Calculations on the gas-phase dissociation HfF2(OH)2 → HfF(OH)2 + F with ωB97M-V//ωB97X-D3(BJ) (remark: not checked against measurements) yield an energy required to break the bond at T = 0 K of 6.95 eV.

Calculations on the reaction FCN(g) → CF(g) + N(g) (parent molecule: cyanogen fluoride) with PBE0-D3(BJ)//ωB97X-D3(BJ) (remark: not checked against measurements) yield an energy required to break the bond at T = 0 K of 7.27 eV.

With r2SCAN-D4//ωB97X-D3(BJ), we obtain for the gas-phase dissociation Ti(NH2)2(NMe2)2 → Ti(NH2)2(NMe2) + NMe2 (remark: not checked against measurements) an energy required to break the bond at T = 0 K of 3.21 eV.

With B2GP-PLYP-D3(BJ)//ωB97X-D3(BJ), we obtain for the gas-phase dissociation TeH(SiMe3) → TeH + SiMe3 (remark: not checked against measurements) an energy required to break the bond at T = 0 K of 2.92 eV.